GGA-PBE gives Mg2Pb in Fm-3m a lowest zone-center optical phonon frequency (negative if imaginary) of 164.2 cm-1.